beta-GaS (space group P63/mmc), P substituting for S, 1 in 16; PBEsol+D3 (remark: doubtful: the moment doesn't fit the electron count, so bands are partly filled on this k-mesh); total spin magnetic moment of the cell 0.556 μB; largest single-site spin moment (m_max) 0.055 μB
pyrochlore lanthanum dititanate (space group Fd-3m, No. 227), neutral interstitial lithium atom, 44-atom cell; RPBE; total spin magnetic moment of the cell 1 μB; largest single-site spin moment (m_max) 0.399 μB
ScAlN2 (space group Cm, No. 8), scandium-site magnesium (site 3 of 3), 1 in 6; DFT-r2SCAN; total spin magnetic moment of the cell 0.998 μB; largest single-site spin moment (m_max) 0.352 μB
beta-ruthenium tetraphosphide, neutral phosphorus monovacancy (site 2 of 6), 30-atom cell; vdW-DF-cx (remark: doubtful: the moment doesn't fit the electron count, so bands are partly filled on this k-mesh); total spin magnetic moment of the cell 0.687 μB; largest single-site spin moment (m_max) 0.148 μB
ZrTiS4 (space group P-3m1), Nb substituting for Zr, 1 in 4; rVV10 (remark: doubtful); total spin magnetic moment of the cell 0.115 μB; largest single-site spin moment (m_max) 0.039 μB
CsCaH3 (space group R-3m), Na substituting for Ca, under -1% of biaxial strain in the (111) plane (on the ordered crystal's own axes), 1 in 7; DFT (LDA); total spin magnetic moment of the cell 1 μB; largest single-site spin moment (m_max) 0.083 μB
WMoO6 (space group P4cc, No. 103), neutral oxygen monovacancy (next to 1 W), 32-atom cell; DFT-PBEsol (remark: doubtful); total spin magnetic moment of the cell 0.214 μB; largest single-site spin moment (m_max) 0.033 μB
GaBN2 (space group P3m1, No. 156), neutral boron monovacancy, 36-atom cell; DFT-r2SCAN (remark: doubtful: the moment doesn't fit the electron count, so bands are partly filled on this k-mesh); total spin magnetic moment of the cell 2.47 μB; largest single-site spin moment (m_max) 0.424 μB
GaAl2N3 (space group P3m1, No. 156), aluminum-site tin (site 2 of 2), 1 in 8; mBJ (remark: doubtful); total spin magnetic moment of the cell 0.000 μB; largest single-site spin moment (m_max) 0.000 μB
Ti2ZrS6 (space group P-3m1, No. 164), zirconium-site bismuth, 1 in 4; vdW-DF (remark: doubtful); total spin magnetic moment of the cell 0.389 μB; largest single-site spin moment (m_max) 0.044 μB
Mg2TiGeO6 (space group R3, No. 146), neutral magnesium monovacancy (site 1 of 2), 40-atom cell; DFT (LDA); total spin magnetic moment of the cell 2 μB; largest single-site spin moment (m_max) 0.175 μB
AlGaN2 (space group P3m1, No. 156), neutral interstitial hydrogen atom, 36-atom cell; DFT (LDA) (remark: doubtful); total spin magnetic moment of the cell 0.926 μB
strontium hafnate (space group Cmcm, No. 63), oxygen-site nitrogen (site 3 of 3), 8.33% N; DFT (LDA); total spin magnetic moment of the cell 1 μB; largest single-site spin moment (m_max) 0.578 μB
manganese sulfide (space group R-3m, No. 166), sulfur-site selenium, 1 in 14; DFT-r2SCAN; total spin magnetic moment of the cell 0.000 μB; largest single-site spin moment (m_max) 4.273 μB
PbCl2-type barium iodide, iodine-site selenium (3-fold site), 12.5% Se; PW91; total spin magnetic moment of the cell 1 μB; largest single-site spin moment (m_max) 0.543 μB
PtPdSe4 (space group P21/c, No. 14), selenium-site iodine (site 2 of 2), 1 in 16; DFT (LDA) (remark: doubtful); total spin magnetic moment of the cell 0.000 μB; largest single-site spin moment (m_max) 0.000 μB
manganese phosphorus trisulfide (space group C2/m, No. 12), manganese-site zinc, 1 in 6; rev-vdW-DF2; total spin magnetic moment of the cell 5 μB; largest single-site spin moment (m_max) 4.177 μB
CdZnS2 (space group P3m1, No. 156), neutral zinc monovacancy, 36-atom cell; DFT-r2SCAN (remark: doubtful: the moment doesn't fit the electron count, so bands are partly filled on this k-mesh); total spin magnetic moment of the cell 1.499 μB; largest single-site spin moment (m_max) 0.177 μB
In3GaSe3S (space group P3m1), Sb substituting for S, under -3% of biaxial strain in the (0001) plane (on the ordered crystal's own axes), 1 in 4; r2SCAN+D3(BJ)-ATM (remark: doubtful); total spin magnetic moment of the cell 0.360 μB; largest single-site spin moment (m_max) 0.045 μB
K5Te3 (space group P-1, No. 2), tellurium-site bismuth (10-fold site), 1 in 12; DFT-PBE (remark: doubtful: the moment doesn't fit the electron count, so bands are partly filled on this k-mesh); total spin magnetic moment of the cell 2 μB; largest single-site spin moment (m_max) 0.889 μB
AlInO3 (space group R32, No. 155), neutral indium monovacancy, 40-atom cell; vdW-DF-C09; total spin magnetic moment of the cell 3 μB; largest single-site spin moment (m_max) 0.439 μB
Mg2Ti3O8 (space group P63mc, No. 186), magnesium-site silver (4-fold site), 1 in 4; DFT-PBEsol; total spin magnetic moment of the cell 1 μB; largest single-site spin moment (m_max) 0.354 μB
LiRuF6 (space group R-3, No. 148), ruthenium-site cobalt, 1 in 4; DFT-PBE (remark: doubtful: the moment doesn't fit the electron count, so bands are partly filled on this k-mesh); total spin magnetic moment of the cell 10.64 μB; largest single-site spin moment (m_max) 2.039 μB
Rb3CuO2 (space group P21/c), neutral H interstitial, 24-atom cell; PBE+D3(BJ) (remark: doubtful: the run may have ended in a false, metastable or unconverged electronic or spin state); total spin magnetic moment of the cell 0.000 μB; largest single-site spin moment (m_max) 0.000 μB